Calculated properties

formula  system  theory  remark  energy of reaction for ligand uptake [eV]
defective α-AlF3(01-12) surface with one AlF3 added as an ad-unit  reaction Al(acnac)* + F* + Hacnac(g) → Al(acnac)2* + HF(g) (acnac = 4-iminopent-2-en-2-olate) at the added Al atom (originally bonded to 5 F), 1.92 nm² supercell  rev-vdW-DF2//r2SCAN+rVV10  not checked against measurements; a state may be metastable  -0.49